First-principles data

* TaCo2B4 in Immm, No. 71: DFT (r2SCAN) volume per atom 8 Å3/atom
* Y2ZnPdO6 in P21/c: DFT (r2SCAN) electron m* (∥ b) 1.7 m0, electron effective mass along a direction 5° from the reciprocal axis c* 2.3 m0, electron effective mass at 5° from the a axis 3.8 m0
* titanium aluminide in Pnma, No. 62: DFT (r2SCAN) volume per atom 16 Å3/atom
* Ti4AuC2Sb in P-6m2, No. 187: DFT (r2SCAN) Bader volume averaged over Ti sites 9.5 Å³, Bader volume averaged over Au sites 24.5 Å³, Bader volume averaged over C sites 13.7 Å³, Bader volume averaged over Sb sites 25.1 Å³
* BaNi(SO4)2 in C2/m, No. 12: r²SCAN+U elastic modulus c46 -3.7 GPa
* LaCuAuGa2 in Imm2, No. 44: DFT (r2SCAN) absorptive part of the interband relative permittivity at 0.5 eV 59, absorptive part of the interband relative permittivity at 0.75 eV 51, absorptive part of the interband relative permittivity at 1 eV 35, absorptive part of the interband relative permittivity at 1.25 eV 30, absorptive part of the interband relative permittivity at 1.5 eV 28, absorptive part of the interband relative permittivity at 2 eV 15
* YBiO3 in Pnma, No. 62: r²SCAN shifted to the HSE06 gap + SOC n (E ∥ a, λ = 589 nm) 2.31, index of refraction along b at a wavelength of 589 nm 2.36, real part of the refractive index for E ∥ c at 589 nm 2.41
* Co2Si(P2O7)2 in C2/c, No. 15: r²SCAN+U modulus of rigidity (G) 47.7 GPa, tensile modulus 118 GPa, Poisson's ratio 0.23, crystallographic density Dx 3.27 g/cc, bulk modulus 70.8 GPa, universal anisotropy 0.31
* Sc2MoRu3 in Cmmm, No. 65: DFT (r2SCAN) zz component of the Sc electric-field-gradient tensor in its principal axis system -0.48 ×10²¹ V/m², ηQ(Sc) 0.05, absolute value of eQV_zz/h at the scandium nucleus 2.53 MHz, highest pure quadrupole resonance frequency of scandium 0.542 MHz, zz component of the Mo electric-field-gradient tensor in its principal axis system 1.49 ×10²¹ V/m², ηQ(Mo) 0.21
* BaMg3Ga in P21/m: DFT (r2SCAN) intensity reflection coefficient at 450 nm 67 %, intensity reflection coefficient at 550 nm 63 %, intensity reflection coefficient at 633 nm 62 %, intensity reflection coefficient at 650 nm 61 %
* Ba2CePaSb4 in P2/m, No. 10: hybrid DFT (HSE06) calculated bandgap 0.3 eV
* Sr6Mg7H26 in C2/m, No. 12: DFT (r2SCAN) b-axis hole mass mh,b 0.99 m0, hole effective mass at 13 degrees from the crystallographic a direction 2.5 m0, effective hole mass along a direction tilted 13° from the normal to the a–b plane 6.7 m0